Computed values

CuSnO2, sheet, uniaxially strained by +2% along a shortest lattice vector by PBE+D3(BJ) (remark: doubtful) -> near-Fermi-level density of states (DOS, window half-width ≈ 0.2 eV) 0.245 states/eV per atom, strain-induced change in total energy 2.343 meV atom⁻¹
MnP-type tungsten phosphide (space group Pnma), uniaxial strain ε = -1% along [100] by DFT-LDA -> near-Fermi-level density of states (DOS, window half-width ≈ 0.2 eV) 0.414 states/eV per atom
trigonal TiMoN2 (space group P3m1) by WC -> near-Fermi-level density of states (DOS, window half-width ≈ 0.2 eV) 0.559 states/eV per atom, maximum atom-resolved spin moment 0.001 μ_B
orthorhombic TaZrV2Si4 (space group Pmm2) by TPSS -> near-Fermi-level density of states (DOS, window half-width ≈ 0.2 eV) 0.665 states/eV per atom